crystal; system; method; remark; ¹⁷⁷Hf isotropic hyperfine parameter a_iso [MHz]; ¹⁷⁷Hf dipolar HFC A_dip (A∥ = A_iso + 2A_dip) [MHz]
m-HfO2; N–Cu complex (N_O–Cu_i), charge +1, spin 1/2, on the O site with 3 Hf at a mean 2.08 Å, about C1 symmetry, nucleus: Hf with 6 O at 2.05 to 2.23 Å and 1 N at 2.14 Å, 2.9 Å from the atom with the most spin; DD-PBE0 on HSE06 geometries; "hardly checked against measurements for such a metal; the isotropic part lacks core polarization"; -5.87; -0.16